{"compound": "MnAu5Cu6", "space_group": "Immm, no. 71", "method": "SevenNet-0 (machine-learned potential)", "ΔHf [eV per atom]": -0.02}
{"compound": "KMnSbI6", "space_group": "P312, no. 149", "system": "neutral K interstitial, calculated in a cell of 27 atoms", "method": "DFT (LDA)", "remark": "doubtful: the moment doesn't fit the electron count, so bands are partly filled on this k-mesh", "net magnetic moment of the simulation cell (spin only) [μB]": 14.48, "largest atomic spin magnetic moment [μB]": 4.629}
{"compound": "pentatitanium trisilicide", "space_group": "I4/mcm, no. 140", "method": "DFT (r2SCAN)", "density of electronic states g(E) within roughly 0.4 eV on either side of the Fermi level [states/eV per atom]": 1.000}
{"compound": "Rb4HClBr2", "space_group": "P2/m, no. 10", "method": "DFT-PBEsol", "mean atomic volume [Å3/atom]": 35.7}
{"compound": "Hf2ZnC", "space_group": "P63/mmc, no. 194", "system": "P replacing C, 1 in every 8 substituted", "method": "DFT (r2SCAN)", "a [angstrom]": 3.296, "c-axis lattice parameter [angstrom]": 14.19, "average nearest-neighbor distance at the 6-coordinate dopant site [angstrom]": 2.430, "lattice volume change on a per-atom basis [%]": 2.240}
{"compound": "Sr5Ir3O12", "space_group": "P-62m", "system": "Ru substituting for Ir, 1 in 6", "method": "DFT (r2SCAN)", "remark": "doubtful: the cells may be in different spin or electronic states, so their differences needn't come from the stated change", "ΔE_sub [eV]": -1.88}
{"compound": "Pd2Te3", "space_group": "P-3m1, no. 164", "system": "neutral Te interstitial, 30-atom simulation cell, Te-rich chemical potentials", "method": "vdW-DF-C09", "remark": "doubtful: it includes the strain energy of another functional's geometry", "E_form [eV]": 1.26}
{"compound": "In6P2As3Sb", "space_group": "P2/m, no. 10", "system": "(110)-oriented surface, d_slab = 3.4 Å", "method": "DFT (r2SCAN)", "electron affinity χ [eV]": 4.56}